Calculated properties

Formula  Space group  Case  Theory  Remark  Result
Al3P2As  P-4m2  neutral Al-on-As antisite, 48-atom cell, from the pure elements  PET-OMat-S (machine-learned potential)  -  E_f 3.4 eV
Al2S2Se  I41md  neutral Se vacancy, 40-atom cell  hybrid DFT (HSE06)  -  avg. 1NN radial relaxation around the defect (+ outward, − inward) -0.330 angstrom; displacement d_max of the most displaced host atom 0.388 angstrom
Na2HgF4 (001)  C2/m, monoclinic  15.3-Å-thick slab  hybrid DFT (HSE06)  -  IP 7.8 eV
MgTi3Co4  R-3m, rhombohedral  ruthenium at the cobalt position (Ru_Co) (next to 6 Co, 1 Mg and 7 Ti), substitution level 1/16  DFT (r2SCAN)  doubtful  lattice parameter along the a axis 4.220 angstrom; cell length c 20.70 angstrom; doped-site bond distance d_avg, averaged over the 14 nearest neighbours 2.760 angstrom; per-atom volume change ΔV/V0 0.641 %
Pd4Cu  I4/mmm, tetragonal  silver at the copper position (Ag_Cu), substitution level 1/5  vdW-DF-C09  doubtful: it includes the strain energy of another functional's geometry  substitution energy E_sub 0.4 eV
LaAuOS  Cmme, orthorhombic  neutral oxygen vacancy defect (Vac_O), 32-site supercell  r²SCAN+D4  doubtful: the moment doesn't fit the electron count, so bands are partly filled on this k-mesh  total magnetic moment per cell 0.714 μ_B; max. atomic spin moment ms 0.037 μ_B
Ga2SnI6  R3, rhombohedral  -  HISS  -  calculated minimum direct band gap 2.959 eV; hole effective mass (harmonic mean over directions) 1.060 mₑ
alpha-cristobalite GeO2  P41212, tetragonal  iridium at the germanium position (Ir_Ge), substitution level 1/8  TPSS  doubtful: it includes the strain energy of another functional's geometry  substitution energy E_sub 5.2 eV
zinc-blende HgSe  F-43m  P substituting for Se, 1 in 27  DFT (r2SCAN)  -  substitution energy E_sub 1.3 eV
Li4H16As3PC4O12  P1, triclinic  -  HSE06+D3  -  calculated energy band gap 6.6 eV
Mg8Rh2Au  P-1, triclinic  neutral hydrogen in an interstitial position (H_i), 33-atom supercell, elemental reference states  DFT (r2SCAN)  -  E_f -0.2 eV
RbLi2BiCl6  R-3  -  SevenNet-l3i5 (machine-learned potential)  -  formation energy per atom -1.6 eV per atom
Sc4ZrRh  C2/m  -  BEEF-vdW  doubtful: it includes the strain energy of another functional's geometry  formation energy per atom -0.3 eV per atom
SrTe3  P-421m, tetragonal  -  mTASK  -  hole effective mass (harmonic mean over directions) 1.163 mₑ; median optical excitation energy 3.616 eV
Rb3KNa2Li2Te4  Fmm2  -  hybrid DFT (HSE06)  -  atomic volume 35 A^3/atom
BaScAuSe3  P21/m  -  hybrid DFT (HSE06)  -  formation energy per atom -1.6 eV per atom
CaLa4Ag5 (110)  P4/mmm, tetragonal  5.2-Å-thick slab  DFT (PBEsol)  -  surface energy 0.8 J m-2
famatinite-type In0.75Ga0.25As  I-42m, tetragonal  neutral gallium vacancy defect (Vac_Ga), 32-atom supercell, elemental reference states  PET-OMAD-S (machine-learned potential)  -  E_f 3.0 eV
La2Pd2In  P4/mbm  -  DFT (PBEsol)  doubtful  DOS within ~0.2 eV of EF 0.580 states/eV per atom
Ag5Cu  P4/mmm  (110) surface, 4.0 Å film  PET-OMat-S (machine-learned potential)  -  surface energy 0.9 J m-2
RhGeTe (100)  Pbca, orthorhombic  9.5-Å-thick slab  DFT (PBEsol)  doubtful: the gap is so narrow that the bands may be crossed or inverted  calculated minimum direct band gap 0.139 eV
half-Heusler MgCuSb  F-43m, cubic  silver at the magnesium position (Ag_Mg), 25% Ag doping  DFT (LDA)  -  DOS within ~0.4 eV of EF 0.233 states/eV per atom
Ta4W5 (101)  I4/mmm, tetragonal  9.1-Å-thick slab  PET-OMAD-S (machine-learned potential)  -  surface energy 3.5 J m-2
RuCo2AlC  P4/mmm  -  hybrid DFT (HSE06)  -  DOS within ~0.4 eV of EF 0.232 states/eV per atom; spin polarisation in the vicinity of the Fermi level 26.82 %; max. atomic spin moment ms 1.457 μ_B
ordered In0.5Ga0.5P0.75Sb0.25  P1, triclinic  -  hybrid DFT (HSE06)  -  calculated maximum gap around the Fermi energy 0.479 eV; calculated energy gap between occupied and unoccupied states 0.479 eV
CoNi4Cu2  C2/m, monoclinic  -  DFT (PBEsol)  -  formation energy per atom 0.0 eV per atom
KLaZr2O6  C2/m, monoclinic  -  MACE-MPA-0+D3(BJ) (machine-learned potential)  -  Voigt–Reuss–Hill shear modulus 30.93 GPa; aggregate Young's modulus Y (VRH) 81.56 GPa; Poisson's ratio (Voigt–Reuss–Hill average) 0.319; longitudinal sound velocity vl (polycrystalline) 5.399 km s⁻¹; vt (polycrystal) 2.786 km s⁻¹; Debye temperature ΘD from the average sound velocity 347.9 K
Sn4PbHgSe6  C2/m, monoclinic  -  BEEF-vdW  doubtful: it includes the strain energy of another functional's geometry  ΔH_mix relative to Sn5HgSe6 (C2/m) and Pb5HgSe6 (C2/m) 2.959 meV/atom
CaMg2Ir  Cmcm, orthorhombic  silver at the magnesium position (Ag_Mg), substitution level 1/16  PET-MAD-S 1.6 (machine-learned potential)  -  substitution energy E_sub 0.5 eV
PtPd2Au  C2/m, monoclinic  indium at the gold position (In_Au), substitution level 1/9  TM  -  DOS within ~0.4 eV of EF 1.213 states/eV per atom
AgAlO2  Pna21  Li substituting for Al, 1 in 8  DFT (r2SCAN)  -  lattice parameter along the a axis 5.421 angstrom; b lattice parameter 6.925 angstrom; cell length c 5.384 angstrom; doped-site bond distance d_avg, averaged over the 4 nearest neighbours 1.904 angstrom; per-atom volume change ΔV/V0 -0.795 %
Ni7GaP2  I4/mmm, tetragonal  neutral nickel vacancy defect (Vac_Ni) (12-fold site), 50-atom supercell, elemental reference states  hybrid DFT (HSE06)  doubtful: it includes the strain energy of another functional's geometry  E_f 1.1 eV